Calculated properties

crystal; system; method; on-site force constant of Fe (in any direction) [eV/Å²]
GaAs (gallium(III) arsenide); interstitial Fe (Fe_i), neutral defect with 2 unpaired electrons; r2SCAN; 3.1